Simulation summary

We ran GGA-PBEsol on GaPdZrMg (No. 216) and found that its min. optical phonon freq. at Γ (imag. as negative) is 98.89 cm-1, its λep is 0.522 and its average distance an electron travels between collisions at room temperature is 4.660 nm. We ran HSE on WTaSi2 (No. 6) (using the TaWAl2 cell parameters) and found that its average DOS within approximately ±0.2 eV of the Fermi level is 0.514 states/eV per atom and its Fermi velocity averaged over the Fermi surface is 3.860 10⁵ m/s. When Ag3SbTe4 (No. 121) is calculated with HSE12s (remark: doubtful), the calculated Eg is 0.41 eV. We ran HSE on GaTlMg2Li2O6 (No. 5) and found that its average Tl-site bond length (6 nearest neighbors) is 2.226 Å. We ran AM05 on PdBaSi3 (No. 107) and found that its average DOS within approximately ±0.2 eV of the Fermi level is 0.365 states/eV per atom. When TaAuF6 (No. 132) is calculated with evGW0@PBEsol, the calculated Eg is 4.87 eV. When ordered Sc0.875Ga0.125N (No. 123) is calculated with HSE, the calculated density is 4.641 g/cm³, the mean NN distance is 2.195 Å, the lattice parameter a is 3.161 Å, the lattice parameter c is 17.78 Å and the average Ga-site bond length (6 nearest neighbors) is 2.201 Å. We ran HSE on NbTiSiC (No. 186) and found that its cell volume per atom is 13.1 Å³/atom. We ran GGA-PBEsol on Ag3Zr2 (No. 129) ((100)-plane biaxial strain: +2%, cell clamped out of plane) (remark: without LO-TO splitting) and found that its highest phonon wavenumber at q = 0 (without LO–TO splitting) is 205 cm-1. When PtSnS2Se2 (No. 44) is calculated with GGA-PBEsol, the cell volume per atom is 23.4 Å³/atom. When FrHO (Cmc21) is calculated with r²SCAN (remark: without LO-TO splitting), the highest phonon wavenumber at q = 0 (without LO–TO splitting) is 3639 cm-1. We ran B3PW91 on Al2CO (No. 166) (P = 12 GPa) and found that its calculated Eg is 2.43 eV.